Task: estimate the r2SCAN+rVV10 result for C$_{6}$H$_{9}$BrINO (P2$_{1}$/c, monoclinic).
Answer: energy of formation -0.26 eV/atom